When CoInO$_{4}$ [P2$_{1}$/c] is calculated with HSE06, the energy of formation is -0.82 eV per atom.
When SSe$_{2}$Sn$_{2}$Te [P3m1] is calculated with r2SCAN+rVV10, the volume is 26.9 Å³ per atom.